regular Al–O bond near the Al2O3/As-terminated In0.5Ga0.5As(001) interface, 1.0 Å into the amorphous Al2O3 from interface 1, the upper As-terminated (001) face of In0.5Ga0.5As against Al2O3, total charge 0, reaction: Al-O + NH3 → Al-NH2 + H-O by r²SCAN+rVV10 + transition-state theory with a kT/h prefactor (remark: one path at one site in one model; the bonds that change differ from those named; an end point may not be fully relaxed; the products have a lower arrangement; not checked against measurements) -> log10 k_r (s⁻¹, ZPE-corrected, T = 125 °C) 8.8, log10 k_r (s⁻¹, ZPE-corrected, T = 400 °C) 10.7